DFT results

Crystal	Method	Remark	Reaction energy (each species adsorbed separately) [eV]
*Rh(CH2CHCH2)(CO)2 → *Rh(CH2CHCH)(CO)2 + *H over Rh(211)	rev-vdW-DF2	this method puts whole depositions too far uphill	-0.11